{"compound": "interstitial oxygen in amorphous InGaZnO4", "system": "EF = E_CBM, μ = ½E(O2)", "method": "DFT-r2SCAN", "remark": "a learned potential made the glass; not checked against measurements, and a related check on crystals missed", "formation energy spread (1σ) over sites at charge 0 [eV]": 0.20, "formation energy spread (1σ) over sites at charge -2 [eV]": 0.27}